Computed values

| compound | case | theory | remark | binding energy (positive if bound) relative to interstitial H 4.3 Å into the amorphous Si3N4 (Fermi level at the VBM of Si) [eV] | binding energy (positive if bound) relative to interstitial H 4.3 Å into the amorphous Si3N4 (Fermi level at mid-gap of Si) [eV] | binding energy (positive if bound) relative to interstitial H 4.3 Å into the amorphous Si3N4 (Fermi level at the CBM of Si) [eV] |
|---|---|---|---|---|---|---|
| an N dangling bond (backed by two Si) with added H near the interface of Si3N4 on Si(001) | 0.4 Å into the amorphous Si3N4 from interface 1 | HSE06 | one site in one model; the defect moves or rebonds away from this site; a lower structure may be missing; not checked against measurements | 0.14 | 0.99 | 1.01 |